* slab model of the orthorhombic Pca21 HfO2 (100) surface (free-standing, 6 cation layers), polarization axis c, 1×2 in-plane supercell, no surface passivation, 1 Hf replaced by Ba plus 1 O vacancy per 51 Å², substitution one cation layer below the outermost: PBEsol on r²SCAN+rVV10 geometries (remark: not checked against measurements; includes a lasting rearrangement of the host) energy of solution per Ba ion, rock-salt BaO taken up, monoclinic HfO2 given off 0.670 eV per Ba, change in E_vac(dopant side) − E_vac(far side) due to doping -0.13 eV